DFT results

According to r2SCAN with a full core hole, an O atom (neighbours Ga at 1.99 Å (which has 5 O), In at 2.12 Å (6 O), In at 2.19 Å (6 O), In at 2.19 Å (6 O)) in amorphous InGaZnO4 (defect-free, quenched sample 6, 1 eV broadening, energy scale calibrated to ZnO's measured peak) (remark: such values missed their lab check; a learned potential made the glass) has an O K-edge absorption threshold (taken at a cross-section of 0.25 Mb) of 532.30 eV, a centre of gravity of the oxygen K-edge X-ray absorption spectrum over 528–548 eV of 538.61 eV, a photon energy of the 1st of 3 absorption maxima at the oxygen K edge of 534.3 eV, an E_peak (O K-edge XAS, 2nd of 3 peaks) of 538.0 eV and an energy position of peak 3 of 3 in the O K-edge absorption spectrum of 540.0 eV.
According to ωB97M-V without VV10//ωB97X-D3(BJ), gaseous HfCp2(OH)2 (name: bis(cyclopentadienyl)dihydroxohafnium) has a total dipole moment of 1.26 D.